Ga2TeS [P-3m1], +0.8% uniaxial strain along [1-100]
functional: rev-vdW-DF2
strain energy E_s: 0.238 meV atom⁻¹
applied uniaxial stress (σ > 0 for tension): 0.529 GPa

Si3GeC6 [Cm, #8], -2.4% uniaxial strain along [100]
functional: SevenNet-0 (machine-learned potential)
strain energy E_s: 5.405 meV atom⁻¹
applied uniaxial stress (σ > 0 for tension): -7.447 GPa

rock salt CdS [Fm-3m, #225], +3.6% biaxial strain in the (111) plane
functional: LDA
strain energy E_s: 19.66 meV atom⁻¹
mean in-plane stress (negative in compression): 4.350 GPa

Ag2HgPbS2Te2 [C2, #5], -2% uniaxial strain along [010]
functional: MACE-MPA-0 (machine-learned potential)
strain energy E_s: 0.530 meV atom⁻¹
applied uniaxial stress (σ > 0 for tension): -0.270 GPa

BaIr2BAs [I4mm, #107], +1.8% shear strain between [110] and [001]
functional: PET-OMAD-S (machine-learned potential)
strain energy E_s: 0.786 meV atom⁻¹
shearing stress (τ): 0.736 GPa

Bi8Te3 [R-3m, #166], -1% uniaxial strain along [0001]
functional: rev-vdW-DF2
strain energy E_s: 0.328 meV atom⁻¹
applied uniaxial stress (σ > 0 for tension): -0.296 GPa

MgLa2Cu3Al4 [P-4m2, #115], -1.2% biaxial strain in the (100) plane
functional: PET-OMat-S (machine-learned potential)
strain energy E_s: 1.984 meV atom⁻¹
mean in-plane stress (negative in compression): -1.392 GPa

Li6UO6 [R-3m, #166], +3% uniaxial strain along [1-100]
functional: r2SCAN
strain energy E_s: 3.422 meV atom⁻¹
applied uniaxial stress (σ > 0 for tension): 3.310 GPa

ScGaAlN3 [P3m1, #156], +3.6% shear strain between [0001] and [11-20]
functional: MACE-MPA-0+D3(BJ) (machine-learned potential)
strain energy E_s: 4.183 meV atom⁻¹
shearing stress (τ): 3.836 GPa

FeCo2Ga3 [P4/mmm, #123], +3% biaxial strain in the (001) plane
functional: SevenNet-0 (machine-learned potential)
strain energy E_s: 10.58 meV atom⁻¹
mean in-plane stress (negative in compression): 4.647 GPa

LaF3 [P63/mmc, #194], +2% uniaxial strain along [0001], other dimensions held
functional: MACE-MPA-0 (machine-learned potential)
strain energy E_s: 3.872 meV atom⁻¹
applied uniaxial stress (σ > 0 for tension): 4.271 GPa

MgHf4TiNi6 [Imm2, #44], -1% biaxial strain in the (001) plane
functional: CHGNet 0.3.0 (machine-learned potential)
strain energy E_s: 1.066 meV atom⁻¹
mean in-plane stress (negative in compression): -1.050 GPa

Li2TaBiO6 [R3, #146], +4.5% shear strain between [0001] and [11-20]
functional: SevenNet-0 (machine-learned potential)
strain energy E_s: 5.045 meV atom⁻¹
shearing stress (τ): 3.098 GPa

C8H10N2O6 [P1, #1], +1.2% uniaxial strain along [100]
functional: r²SCAN+D3(BJ)
strain energy E_s: 0.102 meV atom⁻¹
applied uniaxial stress (σ > 0 for tension): 0.126 GPa

Nb4P5 [I4/m, #87], +0.5% biaxial strain in the (001) plane
functional: PET-OMat-S (machine-learned potential)
strain energy E_s: 0.704 meV atom⁻¹
mean in-plane stress (negative in compression): 1.263 GPa

CsInMo2O8 [P-3m1, #164], +2.4% uniaxial strain along [11-20], other dimensions held
functional: MACE-MPA-0 (machine-learned potential)
strain energy E_s: 1.462 meV atom⁻¹
applied uniaxial stress (σ > 0 for tension): 1.517 GPa

monoclinic BaBiO3 [C2/m, #12], +5.4% shear strain between [010] and [100]
functional: PBEsol
strain energy E_s: 5.280 meV atom⁻¹
shearing stress (τ): 2.063 GPa

Co2NiAl5 [I4mm, #107], +1.2% uniaxial strain along [100]
functional: EAM (force field)
strain energy E_s: 1.119 meV atom⁻¹
applied uniaxial stress (σ > 0 for tension): 2.410 GPa

C20H16Br2 [P-1, #2], +1.6% biaxial strain in the (001) plane, other dimensions held
functional: rVV10
strain energy E_s: 0.416 meV atom⁻¹
mean in-plane stress (negative in compression): 0.377 GPa

C4H20Cl6Ir2O6 [P-1, #2], +1.6% biaxial strain in the (001) plane
functional: r²SCAN+D3(BJ)-ATM
strain energy E_s: 0.366 meV atom⁻¹
mean in-plane stress (negative in compression): 0.345 GPa

alpha-quartz GeO2, +1.5% uniaxial strain along [1-100], other dimensions held
functional: r2SCAN
strain energy E_s: 0.230 meV atom⁻¹
applied uniaxial stress (σ > 0 for tension): 0.879 GPa

keatite (SiO2) [P43212, #96], -3% uniaxial strain along [110]
functional: non-SCC DFTB (tight binding)
strain energy E_s: 2.529 meV atom⁻¹
applied uniaxial stress (σ > 0 for tension): -1.777 GPa

In3GaPAs3 [P3m1], -0.75% biaxial strain in the (0001) plane
functional: r2SCAN
strain energy E_s: 1.339 meV atom⁻¹
mean in-plane stress (negative in compression): -1.056 GPa

lapieite (CuNiSbS3), +1% biaxial strain in the (001) plane
functional: PBEsol
strain energy E_s: 0.837 meV atom⁻¹
mean in-plane stress (negative in compression): 0.830 GPa